When the elementary step CHC* + * → CH* + C* on Ru(0001) is calculated with RPBE//rev-vdW-DF2 (remark: not checked against measurements), the surface reaction energy ΔE, each adsorbate in its own cell is -0.26 eV. When the reaction O-H* + Hf(NMe2)4 → O-Hf(NMe2)3* + HNMe2 (Hf(NMe2)4 = tetrakis(dimethylamido)hafnium) at a full inhibitor layer of dichlorodimethylsilane (bound by SiMe2Cl2 + H* → SiC2H6Cl* + HCl; 2.8 per nm²), less one molecule per cell, on amorphous SiO₂ surface with an OH density of 4.1 nm⁻² (A = 1.45 nm² per cell) is calculated with r2SCAN+rVV10 (remark: not checked against measurements; one patch of a glass that a learned potential made; the slab has a lower form), the reaction energy from the separated reactants to the adsorbed products is -1.89 eV and the reaction energy between isolated reactants and isolated products is -1.24 eV.